Simulation summary

transition-state theory on HSE06-D3(BJ)//r2SCAN+rVV10 gives the reaction O-H* + Mo(cht)(CO)3 → O-Mo(CO)3(cht·H)* (Mo(cht)(CO)3 = tricarbonyl(cycloheptatriene)molybdenum) at a full inhibitor layer of butylphosphonic acid (bound by BuPO3H2 + OH* → PC4H10O3* + H2O; 3.4 per nm²), less one molecule per cell, on a-SiO2 with a surface OH coverage of 4.1 per nm² (1.45 nm² cell, gas at 10 Pa) (remark: not checked against measurements; one patch of a glass that a learned potential made; the slab has a lower form; with estimated vibrations) a log10(k/s⁻¹) from the adsorbed state at 250 °C of 0.5.
transition-state theory on optB88-vdW//r2SCAN+rVV10 predicts that the reaction [C2H3O2]* + MoCl5 → Cl* + [C2H3O2]MoCl4* at a full inhibitor layer of acetic acid (bound by AcOH → C2H3O2* + ½ H2; 7.6 per nm²) on pristine Ru(0001) (1.57 nm² cell, gas at 10 Pa) (remark: not checked against measurements; each molecule is taken to wait as the bound ion; the adsorbed precursor is ionized, so this holds only at about one per cell; with estimated vibrations) has a log10(k/s⁻¹) from the adsorbed state at 400 °C of -6.9.
transition-state theory on rev-vdW-DF2//r2SCAN+rVV10 predicts that the reaction Mo(CO)6 → MoC6O6(NH2)* (in which the surface's Si-N bond parts, with what it took from the surface in brackets) at a full inhibitor layer of 2,2,6,6-tetramethyl-3,5-heptanedione (enol) (bound by Hthd + NH2* → C11H19O2* + NH3; 1.7 per nm²), less one molecule per cell, on amorphous Si3N4 with 4.3 NH2 and 4.3 NH per nm² (1.16 nm² cell, gas at 10 Pa) (remark: not checked against measurements; its edge-sharing tetrahedra may be unusually reactive; one patch of a glass that a learned potential made; the reference layer relaxed to a lower form; the slab has a lower form; with estimated vibrations) has a log10(k/s⁻¹) from the adsorbed state at 250 °C of -1.9.
transition-state theory on ωB97M-V//r2SCAN+rVV10 gives the reaction C3H9Si* + H2O → C3H10OSi + H* at a full inhibitor layer of (dimethylamino)trimethylsilane (bound by SiMe3(NMe2) + H* → SiC3H9* + C2H7N; 2.7 per nm²) on a-Al2O3 with a surface OH coverage of 7.2 per nm² (1.11 nm² cell, gas at 10 Pa) (remark: r2SCAN+rVV10 missed its lab check on layers' densities and losses; a higher saddle may lie on the way; a lower path may exist; one patch of a glass that a learned potential made; the slab has a lower form; with estimated vibrations) a log10(k/s⁻¹) from the adsorbed state at 250 °C of -5.2.